1. Ca2SbPO6 in Fm-3m, 4 GPa: PBE min. optical phonon freq. at Γ (imag. as negative) -211.0 cm^-1